{"formula": "TaP2O8", "sg": "Pnma", "xc": "r2SCAN shifted to the HSE06 gap", "electronic permittivity": 5.38, "birefringence at long wavelengths": 1.010, "birefringence at 589 nm": 1.115, "onset of direct absorption at 1 per μm [eV]": 1.07, "computed onset above band gap [eV]": 0.00, "onset of direct absorption at 10 per μm [eV]": 1.10}
{"formula": "V2ZrNa3S6", "sg": "C2/m", "xc": "r2SCAN shifted to the HSE06 gap", "electronic permittivity": 7.87}
{"formula": "U2Lu3O10", "sg": "C2/m", "xc": "r2SCAN+U shifted to the HSE06 gap", "electronic permittivity": 6.44, "birefringence at long wavelengths": 0.673, "birefringence at 589 nm": 0.516, "onset of direct absorption at 1 per μm [eV]": 1.76, "computed onset above band gap [eV]": 0.15, "onset of direct absorption at 10 per μm [eV]": 1.77}
{"formula": "ThAg2RbCl8", "sg": "P-1", "xc": "r2SCAN+rVV10 shifted to the HSE06 gap", "electronic permittivity": 17.5, "refractive index at 589 nm": 1.56, "birefringence at long wavelengths": 4.766, "birefringence at 589 nm": 1.015, "onset of direct absorption at 1 per μm [eV]": 0.45, "computed onset above band gap [eV]": 0.00}